Simulation summary

tetragonal PbTi2SnS6 (lead titanium tin sulfide) [P4/mmm] / SevenNet-l3i5 (machine-learned potential) / mean atomic volume 22 Å³/atom